At the r²SCAN ΔSCF on r²SCAN+rVV10 geometries level, a surface Ru atom (bonded to 9 Ru, and to S of the adsorbate; level with the adsorbate-free surface's top heavy atom; one of 2 alike) beside intact adsorbed PhSH on bare Ru(0001) (coverage 0.99 per nm²) (remark: its lab check passed, but had no case like this; at best metastable, as a reacted form is lower) shows a core-level Ru 3d5/2 binding energy (from the Fermi level, calibrated to one measured line) of 279.76 eV, a core-level Ru 3d5/2 binding-energy shift (relative to the substrate's own line) of -0.24 eV, an initial-state part of the Ru 3d5/2 shift (relative to the substrate's own line) of -0.23 eV and a final-state (screening) part of the Ru 3d5/2 shift (relative to the substrate's own line) of -0.01 eV.